Calculated properties

Task: estimate the r²SCAN result for TaRuPd2 (P4/mmm).
Answer: electronic density of states N(EF) with SO coupling 0.78 per eV per atom

Task: estimate the r²SCAN result for Mg2AgAu4In (R-3m).
Answer: electronic density of states N(EF) with SO coupling 0.26 per eV per atom

Task: estimate the r²SCAN result for HfRuGa (P-62m, No. 189).
Answer: electronic density of states N(EF) with SO coupling 0.66 per eV per atom

Q: What does r²SCAN give for PtSbP (P2₁/c, No. 14)?
A: The electronic density of states N(EF) with SO coupling is 0.07 per eV per atom.

Q: What does r²SCAN give for PtCdSn (R-3m, No. 166)?
A: The electronic density of states N(EF) with SO coupling is 0.38 per eV per atom.

Task: estimate the r²SCAN result for Ta₄NbRh (Cmmm, No. 65).
Answer: electronic density of states N(EF) with SO coupling 0.51 per eV per atom and cohesive energy with SOC 7.19 eV per atom

Task: estimate the r²SCAN result for Am₄O₄S₃ (Amm2, No. 38).
Answer: electronic density of states N(EF) with SO coupling 1.04 per eV per atom

Q: What does r²SCAN give for Zr₂AuC (Cmcm, No. 63)?
A: The electronic density of states N(EF) with SO coupling is 0.59 per eV per atom.

Q: What does r²SCAN give for TiCuSn₄ (P4/mcc, No. 124)?
A: The electronic density of states N(EF) with SO coupling is 0.44 per eV per atom.

Task: estimate the r²SCAN result for TiTa₅ (P2₁/m, No. 11).
Answer: electronic density of states N(EF) with SO coupling 1.42 per eV per atom and cohesive energy with SOC 7.00 eV per atom

Task: estimate the r²SCAN result for Hf₃NiCu₂Al₃ (P-62m, No. 189).
Answer: electronic density of states N(EF) with SO coupling 0.39 per eV per atom and cohesive energy with SOC 5.12 eV per atom

Task: estimate the r²SCAN result for Y2IrSi2 (C2/m).
Answer: electronic density of states N(EF) with SO coupling 0.38 per eV per atom and cohesive energy with SOC 5.81 eV per atom

Task: estimate the r²SCAN result for Hf₅Fe₄Pd (P4/mmm, No. 123).
Answer: electronic density of states N(EF) with SO coupling 0.44 per eV per atom

Task: estimate the r²SCAN+rVV10 result for RuRhSb₆ (C2/m, No. 12).
Answer: electronic density of states N(EF) with SO coupling 0.41 per eV per atom

Task: estimate the r²SCAN result for Sr2Mg2Au (C2/c).
Answer: electronic density of states N(EF) with SO coupling 0.64 per eV per atom

Q: What does r²SCAN give for RhIr (R-3m, No. 166)?
A: The electronic density of states N(EF) with SO coupling is 1.08 per eV per atom and the cohesive energy with SOC is 5.86 eV per atom.

Task: estimate the r²SCAN result for Y₂Au₂Al (P4/mbm, No. 127).
Answer: electronic density of states N(EF) with SO coupling 0.65 per eV per atom

Task: estimate the r²SCAN+rVV10 result for GeAsTe₂ (Pmmm, No. 47).
Answer: electronic density of states N(EF) with SO coupling 0.49 per eV per atom

Q: What does r²SCAN give for Ta5Ga (Cmmm)?
A: The electronic density of states N(EF) with SO coupling is 0.96 per eV per atom.

Q: What does r²SCAN give for Sr₂Ir₄SnGe₃ (P-4m2, No. 115)?
A: The electronic density of states N(EF) with SO coupling is 0.43 per eV per atom.

Q: What does r²SCAN give for Mg₅Ir₂ (P6₃/mmc, No. 194)?
A: The electronic density of states N(EF) with SO coupling is 0.36 per eV per atom and the cohesive energy with SOC is 3.38 eV per atom.

Q: What does r²SCAN give for TaNiAl (Imma, No. 74)?
A: The electronic density of states N(EF) with SO coupling is 0.63 per eV per atom and the cohesive energy with SOC is 5.71 eV per atom.

Q: What does r²SCAN give for In4GaSn4 (P2/m)?
A: The electronic density of states N(EF) with SO coupling is 0.50 per eV per atom.

Q: What does r²SCAN give for La₂Au₇Al₁₂ (P-3, No. 147)?
A: The electronic density of states N(EF) with SO coupling is 0.32 per eV per atom.

Q: What does r²SCAN give for Zr6CrTe2 (P-62m)?
A: The electronic density of states N(EF) with SO coupling is 0.67 per eV per atom.

Task: estimate the r²SCAN result for Ag₂AuAl (C2/m, No. 12).
Answer: electronic density of states N(EF) with SO coupling 0.25 per eV per atom

Task: estimate the r²SCAN+rVV10 result for Zn₂InSb₂ (I4/mmm, No. 139).
Answer: electronic density of states N(EF) with SO coupling 0.32 per eV per atom

Task: estimate the r²SCAN result for Ca₂Pd₄InSn₃ (P-4m2, No. 115).
Answer: electronic density of states N(EF) with SO coupling 0.50 per eV per atom

Q: What does r²SCAN give for Cu₂ZnGeTe₂S₂ (Fmm2, No. 42)?
A: The electronic density of states N(EF) with SO coupling is 0.019 per eV per atom.

Q: What does r²SCAN give for MnPt₅Cu₂ (I4/mmm, No. 139)?
A: The electronic density of states N(EF) with SO coupling is 0.68 per eV per atom and the cohesive energy with SOC is 4.90 eV per atom.

Q: What does r²SCAN give for TiNiRhAu (Pmmm, No. 47)?
A: The electronic density of states N(EF) with SO coupling is 0.15 per eV per atom.

Task: estimate the r²SCAN result for Cs4TlPb3F12 (Im-3m).
Answer: electronic density of states N(EF) with SO coupling 0.16 per eV per atom